compound; case; theory; remark; result
Ge(111)-H surface; reaction GeCl2(g) + H* → GeHCl2* (insertion in a surface bond) at a surface Ge atom, 1.25 nm² surface cell; r2SCAN+rVV10; not checked against measurements; "barrier height referenced to the adsorbed state 1.01 eV; ΔE‡ measured from the infinitely separated reactants 0.49 eV; reverse activation energy 1.64 eV; effective energy barrier (largest climb from any state to any later state on the path) 1.01 eV"
vacant Ge site near the boundary between GeO2 and a Ge(001) substrate; on the Ge side, 3.5 Å from interface 1, site with 4 Ge nearest neighbors, Fermi level at the Ge valence band maximum, Ge reservoir; r2SCAN; "one site in one model; not converged with the cell's size; not checked against measurements"; "E_form(q = +1) 3.55 eV; E_form(q = -2) 2.87 eV"
reaction Si2H6* → SiH3SiH2* + H* on Si-terminated MnP-type RhSi(011) (axes b < a < c) precovered with 4.4 CH2CHCH2 per nm²; surface cell area 1.58 nm²; RPBE//rev-vdW-DF2; "the barrier may be too high, as the path starts above the reactants' lowest state; the layer rearranges into a higher form than its reference, and a lower one may exist; the saddle is mainly another motion than the bond's breaking"; transition-state energy relative to the gas-phase reactant 2.39 eV
a 6-atom Sn cluster on α-cristobalite SiO2(101) with 2.4 OSiMe3 and 2.4 OH per nm²; lowest form found, unreacted with the surface; HSE06+D3(BJ)//r2SCAN+rVV10; "the same calculation in r2SCAN+rVV10 missed its lab check; an atom lies within the surface; may include a change of the surface itself; includes the cost of raising sunken adatoms to the surface"; cluster binding energy per atom vs. separated adatoms on the surface (positive = bound) 1.97 eV